1. ZrTi3S2O6 (C2/m): MACE-MPA-0+D3(BJ) (machine-learned potential) (remark: doubtful: the cell and its end members may not have kept one structure) ZrTi₃O₈–ZrTi₃S₈ mixing energy (Cmmm endmembers as reference) 143.7 meV per atom